Task: estimate the r2SCAN+U result for BiMnO3 (space group Pnma).
Answer: Bi a-axis RMS displacement at 298 K 0.082 Å, RMS atomic displacement (Bi, b axis, 298 K) 0.098 Å, rms displacement of Bi along c at 298 K 0.081 Å, Mn a-axis RMS displacement at 298 K 0.067 Å, RMS atomic displacement (Mn, b axis, 298 K) 0.063 Å and rms displacement of Mn along c at 298 K 0.073 Å